Calculations on CaZnSi (P63/mmc) with r²SCAN yield a bulk modulus of 60 GPa.
With r2SCAN with the gap of G0W0 from r2SCAN, with independent particles, we obtain for NaSrCaGeN3 (No. 12) (gap: G0W0, wavelength: 193, period: 100, width: 30, height: 150) a film's refractive index n at 193 nm of 2.32 and a film's extinction coefficient k at 193 nm of 1.20.
Calculations on the (001) face of GdMnCoCu3 (No. 38) with r²SCAN yield a surface energy of 1.46 J/m².
Calculations on K3Fe2O4 (No. 43) with r2SCAN+U yield a net magnetic moment of 0.11 μB per atom.
Calculations on Y3NiRh2 (No. 164) with r²SCAN yield a net magnetic moment of 0.00 μB per atom.
Calculations on Sc4Ga4Ti7GeNb4Sb4O48 (No. 8) with r2SCAN with the gap of HSE06, with independent particles yield a film's extinction coefficient k at 193 nm of 1.19 and a film's refractive index n at 193 nm of 2.20.
As measured, BeCl2 (phase not stated) has a refractive index of 1.719 (293 K). Calculations on BeCl2 (No. 217) with PBE0, of the electrons alone, at long wavelengths yield a birefringence of 0.000 and a refractive index of 1.513.
With r²SCAN, we obtain for NaNb3O6F3 (C2) a volume of 14.0 Å³ per atom.
Calculations on Hf2TiS6 (No. 12) with rev-vdW-DF2 yield a volume of 21.0 Å³ per atom.
With r²SCAN, we obtain for LiSc2O3 (No. 194) a bulk modulus of 115 GPa.
With r²SCAN, we obtain for Sc2O2Te (No. 139) a formation energy of -3.00 eV per atom.
With r2SCAN+rVV10, we obtain for Pt3B8S14 (P-3) a formation energy of -0.46 eV per atom.